Simulation summary

formula, symmetry, method, result
Sc2CoAl3, P63/mmc, DFT-r2SCAN, Curie-Weiss temperature θ_CW 20 K
Zr6PdGa, Pm-3, DFT-r2SCAN, smallest zirconium–zirconium separation d_min 2.72 Å; d_NN(Zr–Pd) 3.06 Å; d_NN(Zr–Ga) 3.07 Å
CrMn2SnN, "P4/mmm, no. 123", DFT-r2SCAN, bulk modulus K 99 GPa
Ce3CmZr4O14, "R-3m, no. 166", r²SCAN+U, electron effective mass m* 0.81 m_0
Ac4N2Te2S, "C2/m, no. 12", r²SCAN+rVV10, electron effective mass m* 0.75 m_0
Sc11Pd4Al9, "Cmmm, no. 65", DFT-r2SCAN, ε_2^inter(0.5 eV) 53; ε_2^inter(0.75 eV) 41; ε_2^inter(1 eV) 33; ε_2^inter(1.25 eV) 28; ε_2^inter(1.5 eV) 26; ε_2^inter(2 eV) 23
Ta6NbW, "Cmmm, no. 65", DFT-r2SCAN, "ħω_p (intraband, unscreened) 7.44 eV; smallest principal value of unscreened ħω_p 6.94 eV; energy of the lowest-lying plasmon 22.42 eV; localized surface plasmon resonance quality factor −ε_1/ε_2 at 633 nm 0.17; solar-weighted absorptance of an optically thick sample 33 %; fraction of daylight transmitted by a 10-nm-thick film 35 %"
LaTiO2N, "I212121, no. 24", DFT-r2SCAN, effective mass of holes in the b direction 0.51 m_0; m_h* along a 1.0 m_0; hole effective mass along c 39 m_0